First-principles data

At the WC level, PbSi2GeSn2 (space group P3m1) shows an electronic DOS in a window of about ±0.4 eV centered on the Fermi energy of 0.087 states/eV per atom.

At the PBE+D3(BJ) level, a Cd substitutional on Al (Cd_Al) (site 1 of 4) in Al4Se3S (space group P3m1) (1-in-16 replacement) (remark: doubtful: the moment doesn't fit the electron count, so bands are partly filled on this k-mesh) shows a total magnetization of the cell of 0.559 μ_B and a largest local magnetic moment (spin contribution) of 0.040 μ_B.

According to DFT-LDA, a (11-20)-oriented surface of B2NP (space group P3m1) (film thickness 8.6 Å) has a calculated energy gap of 0.8 eV.

At the SCAN level, a Ta substitutional on W (Ta_W) in WLi2O4 (space group Fd-3m) (1-in-4 replacement) (remark: doubtful: it includes the strain energy of another functional's geometry) shows a substitution energy of 0.7 eV.

According to PBE0@PBE, a (110)-oriented surface of zinc-blende InP (space group F-43m) (film thickness 10.4 Å) has a calculated minimum direct energy gap of 2.429 eV. Experiment gives bulk InP (F-43m) a band gap of 1.35 eV (300 K).

According to DFT (PBEsol), a (110)-oriented surface of Au4V (space group I4/m) (film thickness 4.5 Å) has a surface energy γ of 1.3 J/m2.

According to DFT (PBEsol), a neutral Ba vacancy in cubic BaZrO3 (space group Pm-3m) (40-atom cell) (remark: doubtful: the moment doesn't fit the electron count, so bands are partly filled on this k-mesh) has a total magnetization of the cell of 0.936 μ_B and a largest local magnetic moment (spin contribution) of 0.048 μ_B.

According to DFT (PBE), a (110)-oriented surface of MoWGe2Si2 (space group C2/m) (film thickness 12.2 Å) has an electronic DOS in a window of about ±0.2 eV centered on the Fermi energy of 0.479 states/eV per atom.

According to DFT (PBEsol), GaAlIn2P3As (space group Amm2) has a m_e* of 0.09 m₀.

At the r2SCAN meta-GGA level, neutral Y on the Sc site (Y_Sc) (site 1 of 3) in Sc5YN6 (space group P2/m) (24 atoms per supercell) shows a mean radial shift ⟨Δr⟩ of the defect's first neighbours (negative if inward) of 0.058 Å and a greatest distance moved by any host atom of 0.061 Å.

According to DFT (PBE), neutral Nb on the Ta site (Nb_Ta) (3-fold site) in NbTa2N3 (space group Pmc21) (24 atoms per supercell) has a mean radial shift ⟨Δr⟩ of the defect's first neighbours (negative if inward) of 0.007 Å and a greatest distance moved by any host atom of 0.010 Å.

At the HSE06@PBE level, a (10-10)-oriented surface of GaInS3 (space group R32) (film thickness 7.4 Å) shows an ionization potential of 7.0 eV.